Calculated properties

ωB97X-D3(BJ) gives gaseous Ti(SH)4⁻ (doublet, anion of: tetrakis(sulfanyl)titanium) a distance between the central Ti atom and a coordinating S atom of 2.356 Å, a narrowest S–Ti–S angle of 106 deg and a widest S–Ti–S angle of 112 deg.

r2SCAN gives the Ti-S complex (substitutional Ti and off-center substitutional S on two Al sites) in aluminum (space group Fm$\bar{3}$m) (supercell, N$_{sites}$ = 108) a Ti–S distance in the lowest-energy configuration found of 2.47 Å.